Simulation summary

We ran HLE16 on ordered GaTe$_{0.5}$Se$_{0.5}$ [P6$_{3}$mc, no. 186] and found that its effective mass of electrons is 0.21 mₑ.

We ran HSE on Mg$_{4}$Zn$_{3}$CdTe$_{8}$ [C2, no. 5] and found that its effective mass of electrons is 0.15 mₑ.

When CdSbI [P2$_{1}$/m, no. 11] is calculated with r2SCAN+D3(BJ), the effective mass of electrons is 0.17 mₑ.

We ran r²SCAN on BiSbOS2 [Cm] and found that its effective mass of electrons is 0.54 mₑ.

When CuC$_{4}$N$_{2}$H$_{4}$Cl$_{2}$ [C2/m, no. 12] is calculated with HISS (remark: doubtful), the effective mass of electrons is 1.93 mₑ.

When a sheet of epsilon-InSe [P-6m2] (3 layers) is calculated with r2SCAN+D3(BJ), the effective mass of electrons is 0.16 mₑ.

When a two-dimensional structure of WSTe [Imm2, no. 44] (2-layer slab) is calculated with r2SCAN+D3(BJ), the effective mass of electrons is 0.44 mₑ.

We ran r2SCAN+D3(BJ)+SOC on SnHg$_{3}$Se$_{4}$ [Pmn2$_{1}$, no. 31] and found that its effective mass of electrons is 0.34 mₑ.

We ran r²SCAN on CsRbKCdF$_{5}$ [Imm2, no. 44] and found that its effective mass of electrons is 0.52 mₑ.

When Al$_{2}$B$_{2}$P$_{3}$Sb [R3m, no. 160] is calculated with HSE, the effective mass of electrons is 0.36 mₑ.

When AgAu3C4N4S4 [P1] is calculated with GGA-PBEsol, the effective mass of electrons is 0.51 mₑ.

We ran PBEsol+D3(BJ) on B$_{5}$P$_{2}$AsBi$_{2}$ [P1, no. 1] and found that its effective mass of electrons is 0.26 mₑ.